Simulation summary

Within r2SCAN, against HSE06's band edges, Cl in an interstitial position (Clᵢ) in Lu₂O₂(O₂) (C2/m, monoclinic) is found to have a donor level below the CBM of 4.81 eV, an acceptor level above the VBM of 1.35 eV and an ionization energy of the deepest defect level, measured from the nearer band edge of 1.35 eV.

Co substituting for Si (Co_Si) in BeZnSi₂As₄ (I4̄, tetragonal) was studied in r2SCAN, against HSE06's band edges, where its donor level below the CBM equals 1.57 eV, its acceptor level above the VBM equals 0.71 eV, its ionization energy of the deepest defect level, measured from the nearer band edge equals 0.71 eV, its peak emission energy E_em of the defect equals 0.87 eV and its classical capture barrier equals 1.09 eV.

P in an interstitial position (Pᵢ) in Bi₂O₂S (Pnnm, orthorhombic) was studied in a hydrogen-like model (on r2SCAN's band mass) (remark: a hydrogen-like estimate), where its donor level below the CBM equals 0.00 eV.

Within a hydrogen-like model (on r2SCAN's band mass), Cl in an interstitial position (Clᵢ) in GaAlSbAs (R3m, rhombohedral) (remark: a hydrogen-like estimate) is found to have a donor level below the CBM of 0.01 eV and an ionization energy of the deepest defect level, measured from the nearer band edge of 0.01 eV.

Within r2SCAN, against HSE06's band edges, Ge on Y's site in YSc3O6 (Ia-3) is found to have a donor level below the CBM of 1.37 eV, an acceptor level above the VBM of 4.04 eV and an ionization energy of the deepest defect level, measured from the nearer band edge of 1.37 eV.

Within r2SCAN+rVV10, against HSE06's band edges, Rh substituting for Sn (Rh_Sn) in Cd₂SnSiAs₄ (I4̄, tetragonal) is found to have a donor level below the CBM of 0.40 eV, an acceptor level above the VBM of 0.82 eV and an ionization energy of the deepest defect level, measured from the nearer band edge of 0.40 eV.

Os substituting for vanadium (Os_V) in V₂O₅ (Pnma, orthorhombic) was studied in r2SCAN+rVV10, against HSE06's band edges, where its donor level below the CBM equals 0.92 eV and its ionization energy of the deepest defect level, measured from the nearer band edge equals 1.68 eV.

Interstitial Cl in AlS (R3m) was studied in a hydrogen-like model (on r2SCAN+rVV10's band mass) (remark: a hydrogen-like estimate), where its donor level below the CBM equals 0.15 eV and its ionization energy of the deepest defect level, measured from the nearer band edge equals 0.15 eV.

Zn in an interstitial position (Znᵢ) in ZrSnO₄ (Cmmm, orthorhombic) was studied in a hydrogen-like model (on r2SCAN's band mass) (remark: a hydrogen-like estimate), where its donor level below the CBM equals 0.02 eV and its ionization energy of the deepest defect level, measured from the nearer band edge equals 0.07 eV.

Within r2SCAN, against HSE06's band edges, H in an interstitial position (Hᵢ) in CuZn₂AlSe₄ (I4̄2m, tetragonal) is found to have a donor level below the CBM of 0.96 eV, an ionization energy of the deepest defect level, measured from the nearer band edge of 0.96 eV, an acceptor level above the VBM of 1.29 eV and a formation energy of H_i⁺ at the VBM of 0.86 eV.

Vanadium substituting for W in YWN₃ (C2/c, monoclinic) was studied in r2SCAN, against HSE06's band edges, where its donor level below the CBM equals 2.32 eV, its acceptor level above the VBM equals 1.05 eV and its ionization energy of the deepest defect level, measured from the nearer band edge equals 1.05 eV.

Within r2SCAN+rVV10, against HSE06's band edges, Tl substituting for Cd (Tl_Cd) in Mg₂Cd₃TeS₄ (I4̄m2, tetragonal) is found to have a donor level below the CBM of 0.94 eV and an ionization energy of the deepest defect level, measured from the nearer band edge of 0.83 eV.

Within a hydrogen-like model (on r2SCAN's band mass), Zn in an interstitial position (Znᵢ) in CuHg₂AlSe₄ (I4̄, tetragonal) (remark: a hydrogen-like estimate) is found to have a donor level below the CBM of 0.00 eV and an ionization energy of the deepest defect level, measured from the nearer band edge of 0.01 eV.

Within a hydrogen-like model (on r2SCAN's band mass), Na in an interstitial position (Naᵢ) in NiAs-type BaO (P6₃/mmc, hexagonal) (remark: a hydrogen-like estimate) is found to have a donor level below the CBM of 0.02 eV and an ionization energy of the deepest defect level, measured from the nearer band edge of 0.02 eV.

N on O's site in BaLa2O4 (Fd-3m) was studied in r2SCAN, against HSE06's band edges, where its donor level below the CBM equals 3.18 eV, its N defect level depth (deepest level) equals 2.27 eV and its acceptor level above the VBM equals 2.27 eV.

Within r2SCAN+rVV10, against HSE06's band edges, Ni substituting for Mg (Ni_Mg) in Mg₂Sn₂AsP₃ (C2, monoclinic) is found to have a donor level below the CBM of 1.64 eV, an acceptor level above the VBM of 1.13 eV and an ionization energy of the deepest defect level, measured from the nearer band edge of 0.78 eV.